First-principles data

CrVB2 (Amm2, No. 38), neutral Vac(B) defect (site 2 of 2), 28 atoms per supercell, pure elements as reference; rMS-RPBEl (remark: doubtful: it includes the strain energy of another functional's geometry); defect formation energy: 2.05 eV
In2Al2N3Sb (Pm), neutral In vacancy (site 2 of 4), 32-atom cell, from the pure elements; DFT-LDA (remark: doubtful: it includes the strain energy of another functional's geometry); defect formation energy: 1.41 eV
Rh3La4 (I-43d, No. 220), neutral Rh(La) defect, supercell of 28 atoms, under lanthanum-rich conditions; HSE06 hybrid DFT (remark: doubtful: it includes the strain energy of another functional's geometry); defect formation energy: 3.65 eV
AgCN4H4 (P-1, No. 2), neutral V(H) defect (site 3 of 4), 40 atoms per supercell, pure elements as reference; r²SCAN+D4; defect formation energy: 1.88 eV
Rh4TiMg3 (P4/mmm, No. 123), neutral V(Rh) defect, 32 atoms per supercell, pure elements as reference; r2SCAN meta-GGA; defect formation energy: 1.95 eV
In3Al5P8 (R3m), neutral P vacancy (site 3 of 8), 48-atom cell, from the pure elements; PET-OMat-S (machine-learned potential); defect formation energy: 1.95 eV
MgRh4Al3 (P4/mmm), neutral Mg vacancy, 32-atom cell, from the pure elements; r²SCAN+SOC; defect formation energy: 2.70 eV
Ruddlesden-Popper Mn2Sr3O7, neutral V(Sr) defect (9-fold site), 48 atoms per supercell, pure elements as reference; BEEF-vdW (remark: not the ground state; doubtful: it includes the strain energy of another functional's geometry); defect formation energy: 7.41 eV